Simulation summary

| crystal | symmetry | case | method | result |
|---|---|---|---|---|
| Pb$_4$S$_2$SeTe | C2/m | (100) facet, thickness t = 21.1 Å | DFT (PBEsol) | surface energy 0.5 J/m^2 |
| alpha-Bi$_2$SeO$_5$ | - | V$_{O}^{0}$ (site 4 of 6), vs. pure elements, 32 atoms/cell | PBE+D3(BJ) | formation enthalpy 2.6 eV |